Formula; Space group; Method; Mean electron effective mass [electron masses]
NbCoSi; No. 216; PBEsol; 0.21
Cd4ZnSeTe4; R3m; PBEsol; 0.05